Computed values

Calculations on a surface Y atom (bonded to 5 O, and to O of the adsorbate; 1.5 Å below the adsorbate-free surface's top heavy atom) beside reacted EtOH (split into C2H5O (on Y) and H (on O)) on hydroxylated (111)-oriented slab of bixbyite Y2O3 with 3.1 bridged OH groups per nm² (coverage 0.52 per nm²) with r2SCAN ΔSCF on r2SCAN+rVV10 geometries (remark: its lab check passed, but had no case like this; other products may be lower; less sure for a transition metal in a compound) yield a XPS chemical shift of Y 3d5/2 from the substrate component of 0.17 eV, a ΔBE_initial(Y 3d5/2) vs. substrate peak of 0.12 eV and a core-hole screening contribution to the Y 3d5/2 BE shift relative to the substrate signal of 0.05 eV.